{"compound": "ThPtSn", "space_group": "F-43m", "method": "r²SCAN", "convex hull distance ΔE_hull [meV/atom]": 0.0, "cohesive energy Ec [eV/atom]": 6.14, "density ρ [g/cc]": 11.55, "heat of formation with spin-orbit effects included [eV/atom]": -1.181}
{"compound": "MnS6F2", "space_group": "C2/m", "method": "r2SCAN+rVV10", "hole density-of-states effective mass [m_0]": 4.1, "hole effective density of states (Nv) at 300 K [per cm³]": 2.1e+20, "E(VB) − E(VB−1) in the spin channel of the valence-band maximum [eV]": 0.14}
{"compound": "NaBa4U3O12", "space_group": "Im-3m", "method": "r2SCAN+U", "effective mass of electrons [m_0]": 6.60}
{"compound": "Mn7Si3O14", "space_group": "P21", "method": "r2SCAN+U shifted to the HSE06 gap", "refractive index (589 nm, 5° from c)": 2.02, "refractive index along the b axis at 589 nm": 2.06, "refractive index (589 nm, nearly ⊥ bc plane)": 2.14}
{"compound": "V5Al2", "space_group": "C2/m", "method": "r²SCAN", "V 3d PDOS per atom integrated over occupied states": 4.0, "centre of gravity of the occupied V 3d states with respect to the Fermi energy [eV]": -1.38, "Al 3p PDOS per atom integrated over occupied states": 2.5, "centre of gravity of the occupied Al 3p states with respect to the Fermi energy [eV]": -2.73}
{"compound": "Ca2YbSb2", "space_group": "P-3m1", "method": "r2SCAN+rVV10 shifted to the HSE06 gap", "ordinary refractive index at 589 nm": 3.01, "refractive index along the c axis at 589 nm": 2.82}
{"compound": "Rb2MnHCl6", "space_group": "I4/mmm", "method": "r2SCAN+U+rVV10", "convex hull distance ΔE_hull [meV/atom]": 28, "density ρ [g/cc]": 2.98}
{"compound": "BeMnSe2", "space_group": "I-42d", "method": "r²SCAN", "ab-plane hole mass [m_0]": 1.6, "mh* along c [m_0]": 2.4}
{"compound": "La2MgBi4", "space_group": "P-4m2", "method": "r2SCAN+rVV10", "centre of gravity of the occupied Bi 6p states with respect to the Fermi energy [eV]": -1.81}
{"compound": "Ag2SO4", "space_group": "I-42m", "method": "r²SCAN", "calculated minimum direct energy gap [eV]": 2.33}
{"compound": "V5W2Cr2", "space_group": "P-1", "method": "r²SCAN", "average Bader charge of V [e]": 0.38, "average Bader charge of W [e]": -0.76, "average Bader charge of Cr [e]": -0.18}
{"compound": "TiRhCu", "space_group": "Pnma", "method": "r²SCAN", "imaginary part of the interband dielectric function at 3 eV": 21, "imaginary part of the interband dielectric function at 5 eV": 9.6}
{"compound": "La6Mg5Sb", "space_group": "Cmmm", "method": "r²SCAN", "optical reflectivity R at 450 nm [%]": 50, "optical reflectivity R at 550 nm [%]": 59, "optical reflectivity R at 633 nm [%]": 62, "optical reflectivity R at 650 nm [%]": 62}
{"compound": "TiICl2", "space_group": "P-1", "method": "r2SCAN+U+rVV10", "nearest-neighbour bond length d(Ti–Cl) [Å]": 2.38, "nearest-neighbour bond length d(Ti–I) [Å]": 2.79}
{"compound": "Sc5SeS4", "space_group": "Immm", "method": "r²SCAN", "Re εr at 633 nm wavelength": -5.7, "imaginary permittivity ε″ at 633 nm": 2.5}
{"compound": "SrHg2Sn2", "space_group": "C2/m", "method": "r²SCAN", "PDOS(EF) of strontium 4d orbitals per eV per atom of Sr": 0.16, "PDOS(EF) of mercury 5d orbitals per eV per atom of Hg": 0.013, "PDOS(EF) of tin 5s orbitals per eV per atom of Sn": 0.021, "PDOS(EF) of tin 5p orbitals per eV per atom of Sn": 0.28}